Calculated properties

r2SCAN+rVV10 run on (101)-oriented alpha-cristobalite SiO2 with 4.9 Q3 Si-OH surface sites per nm², band of the Si-O stretch of O bonded to In and Si (one mode per cell) at the reacting site after the step In-O-H* + HfCl4 → In-O-HfCl3* + HCl (earlier: InMe3 binds at O-H and loses Me as CH4, then H2O replaces the grafted group's Me with OH, releasing CH4 (twice)), computational cell 1.6 nm² in area (remark: the product may have lower forms) finished: ⟨d⟩ of the stretching bonds = 1.590 Å, bond-projected interatomic force constant in Cartesian coordinates = 31.8 eV/Å², contribution of the assigned motion to the band = 79 %